- Pd2SnTe3Se3 in Cm, no. 8, neutral interstitial H atom, cell size N_atoms = 27: HISS density of states within about 0.4 eV of the Fermi level 0.326 states/eV per atom
- BaScB2O6 in R-3, no. 148: SCAN+rVV10 density of states within about 0.4 eV of the Fermi level 0.441 states/eV per atom